Computed values

r²SCAN predicts that a (5 1 0)-oriented Zn2CdMg2S5 surface in Cmc2_1, orthorhombic has a surface energy per unit area of 0.5 J m⁻². r²SCAN predicts that a (11-21)-oriented Nb5N6 surface in P6_3/mcm, hexagonal has a surface energy per unit area of 2.3 J m⁻². r²SCAN predicts that a (3 1 0)-oriented W7Hf surface in Im-3m, cubic has a surface energy per unit area of 3.7 J m⁻². r²SCAN gives a (0 1 0)-oriented Sn5Pt3Nd2 surface in Cmc2_1, orthorhombic a surface energy per unit area of 0.8 J m⁻². r2SCAN+rVV10 predicts that the (010) surface of MoF6 in Pnma has a surface energy per unit area of 0.1 J m⁻². r²SCAN gives a (0 0 1)-oriented IrLi4O5 surface in I4/m, tetragonal a surface energy per unit area of 0.7 J m⁻². r2SCAN+U predicts that a (0 0 1)-oriented CrMn2SbO6 surface in P2_1/c, monoclinic has a surface energy per unit area of 1.4 J m⁻². r2SCAN+U predicts that a (10-14)-oriented LiNbO3-type TiMnO3 surface (remark: may be polar) has a surface energy per unit area of 1.7 J m⁻². r²SCAN predicts that a (2 1 1)-oriented CoTcSi4 surface in I4/mcm, tetragonal (nonmagnetic calculation) has a surface energy per unit area of 1.4 J m⁻². r²SCAN predicts that a (1 1 0)-oriented NbInO3 surface in Fd-3m, cubic (remark: perhaps lowered by a distortion) has a surface energy per unit area of 0.7 J m⁻². r2SCAN+rVV10 predicts that a (1 0 7)-oriented Cd4Na3 surface in Immm, orthorhombic (remark: perhaps lowered by a distortion) has a surface energy per unit area of 0.4 J m⁻². r²SCAN predicts that the (111) surface of Ti2NbBi in P42/mmc has a surface energy per unit area of 1.5 J m⁻². r²SCAN gives a (0 1 1)-oriented orthorhombic NiGe surface (nonmagnetic calculation) a surface energy per unit area of 1.3 J m⁻². r²SCAN predicts that a (3 0 1)-oriented Nb4Sr3O12 surface in Im-3, cubic has a surface energy per unit area of 1.4 J m⁻². r2SCAN+rVV10 gives a (1 0 1)-oriented Y3Te2Se2 surface in C2/m, monoclinic a surface energy per unit area of 0.6 J m⁻². r²SCAN predicts that a (1 0 3)-oriented CoErC surface in P4_2/mmc, tetragonal has a surface energy per unit area of 2.2 J m⁻².